rev-vdW-DF2//r2SCAN+rVV10 run on α-cristobalite SiO2(101) at a hydroxyl coverage of 4.9 nm⁻² (one OH per silanol Si), reaction O-BMe2* + NH3 → O-BMe(NH2)* + CH4 (co-reactant's ligand exchange; following O-H* + BMe3 → O-BMe2* + CH4; the grafted B is bonded to one O of the surface), cell area 1.63 nm² (remark: not checked against measurements) finished: initial-state adsorption energy ΔE_ads (negative if energetically favourable) = -0.97 eV, reaction energy from separated reactants to separated products = -1.24 eV, ΔE from infinitely separated reactants to infinitely separated products for the best of the sites tested = -1.38 eV, relative energy of the adsorbed product state before desorption (separated reactants = 0) = -1.41 eV, energy cost of releasing the product molecule from the surface into the gas phase = 0.17 eV